Simulation summary

LaNdH6 [R-3m], Y substituting for Nd, 1 in 4 by WC (remark: doubtful) => mean density of states in a window of roughly ±0.4 eV centred on EF 0.864 states/eV per atom, electron spin polarization in an energy window around EF 97.30 %
SnPtS4 [P2/m, #10], two-dimensional crystal, 1 layer by HSE06@PBE => electron affinity (EA) 4.6 eV